Compound	Symmetry	Functional	Proportion of κ_lat due to intermode phonon tunnelling at 300 K (Boltzmann transport, r²SCAN+U) [%]	r2SCAN+U BTE mode-averaged phonon linewidth normalized by frequency at 300 K [%]
FeSbO4 (iron antimonate)	P21/c, monoclinic	Boltzmann equation in r²SCAN+U	1.74	1.16